First-principles data

Task: estimate the DFT-r2SCAN result for Sn at the Σ7 (321)[-111] symmetric tilt grain boundary in bcc Mo (substituting on the most compressed Mo site, one solute atom per 0.93 nm²) (remark: this method missed its lab check).
Answer: segregation energy from a substitutional site in bulk Mo (negative if bound) -0.42 eV